DFT results

Calculations on the etch step (*O)3SiF + HF(g) + MeOH(g) → (*O)2SiF2 + *OH + CH3OH(g) (HF breaking the Si-O back bond, with MeOH as the proton's relay) on SiO₂ (amorphous, OH surface density 4.1/nm²) (reacting Si: initial d(Si-F) = 1.58 Å, d(Si-O) = 1.60, 1.61, 1.63 Å, 1.63 Å bond broken, 1.45 nm² supercell) with RPBE//r²SCAN+rVV10 (remark: r2SCAN+rVV10 missed its lab check on barriers; one patch of a glass that a learned potential made; one site of one small amorphous model; the reference surface relaxed to a lower form; the surface is metastable, as it has a lower form) yield an activation energy Ea with respect to the adsorbed reactant state of 0.90 eV, a saddle-point energy relative to the separated-reactant asymptote of 0.52 eV, an activation energy of the reverse reaction starting from the adsorbed products of 1.95 eV and a maximum energy increase from any state to any later state along the reaction path, counting desorption of 0.90 eV.
With r²SCAN+rVV10, we obtain for the etch step (*Si)2(*SiH)Si• + COF2(g) → (*Si)2(*SiH)SiF + COF(g) (the dangling bond taking F from COF2) on hydrogen-passivated Si(100)-2×1 surface with one hydrogen atom on each dimer atom (simulation cell of 1.18 nm²) (remark: this method missed its lab check on barriers; semilocal DFT tends to lower or remove radicals' barriers) an activation energy Ea with respect to the adsorbed reactant state of 1.07 eV, a saddle-point energy relative to the separated-reactant asymptote of 0.84 eV, an activation energy of the reverse reaction starting from the adsorbed products of 1.60 eV and a maximum energy increase from any state to any later state along the reaction path, counting desorption of 1.07 eV.
Calculations on the reaction Br* + H* → HBr(g) (recombinative desorption) at the two atoms of the upper terrace's last dimer (Si-Br and Ge-H) on otherwise clean Si(001)-(2×1) with rebonded SB step edges (A = 4.73 nm² per surface cell) with RPBE//r²SCAN+rVV10 (remark: r2SCAN+rVV10 missed its lab check on barriers; a structure isn't fully relaxed; no saddle was found; other bonds change too; the steps were kept buckled, though a level form with spins is lower in some methods) yield a barrier height of 1.84 eV and an energetic span δE, max(Ej − Ei) with state j after state i, desorption included of 2.07 eV.
With HSE06-D3(BJ)//r²SCAN+rVV10, we obtain for the reaction Si-N-H* + Ti(NMe2)4 → Si-N-Ti(NMe2)3* + HNMe2 (next cycle's ligand exchange; following N-H* + SiCl4 → N-SiCl3* + HCl and then N-SiCl3* + NH3 → N-SiCl2(NH2)* + HCl and then N-SiCl2(NH2)* + NH3 → N-SiCl(NH2)2* + HCl and then N-SiCl(NH2)2* + NH3 → N-Si(NH2)3* + HCl; the grafted Si is bonded to one NH of the surface) on (0001) surface of β-Si₃N₄ covered with NH₂ (6.0 nm⁻²) and NH (6.0 nm⁻²) (in-plane supercell area of 1.50 nm²) (remark: r2SCAN+rVV10 missed its lab check on barriers) a reaction barrier with respect to the adsorbed initial state of 0.72 eV, a saddle-point energy relative to the reactant asymptote of -0.05 eV and a reverse barrier height measured from the adsorbed product state of 0.31 eV.